Computed values

gamma-Ti3O5 (space group C2/c, #15), (31-4) surface by r2SCAN -> work function φ 4.12 eV
ZrTaC2 (space group R-3m, #166), (10-14) surface by r2SCAN -> work function φ 3.44 eV
Pd3Au2Bi (space group P-3m1, #164), (10-12) surface by r2SCAN -> work function φ 4.73 eV
zinc blende GaBi (space group F-43m, #216), (110) surface by r2SCAN+D4 -> work function φ 4.13 eV
Ti5TaC6 (space group C2/m, #12), (10-1) surface by r2SCAN -> work function φ 4.18 eV
Ti3Ni4As4 (space group Immm, #71), (110) surface by r2SCAN -> work function φ 3.83 eV
Mg2Ir6B (space group Fm-3m), (331) surface by r2SCAN -> work function φ 4.73 eV
ZnSiBi2 (space group I-42d, #122), (110) surface by r2SCAN+rVV10 -> work function φ 4.35 eV
Fe3Al2Si4 (space group Cmcm, #63), (023) surface, spin-paired calculation by r2SCAN -> work function φ 4.48 eV
Hf3CuSi3 (space group C2/m, #12), (001) surface by r2SCAN -> work function φ 4.83 eV
CaNi5 (space group P6/mmm, #191), (11-21) surface by r2SCAN -> work function φ 3.95 eV
Fe2Pt (space group I41/amd), (118) surface by r2SCAN -> work function φ 4.75 eV
Ir2Si3 (space group R-3c, #167), (10-14) surface by r2SCAN -> work function φ 4.73 eV
Sc3Cu2Ga (space group P-3m1), (10-18) surface by r2SCAN -> work function φ 3.50 eV
TaNb2B6 (space group P6/mmm), (10-13) surface by r2SCAN -> work function φ 4.35 eV
Mn3Al2B2 (space group Cmmm, #65), (111) surface by r2SCAN -> work function φ 4.67 eV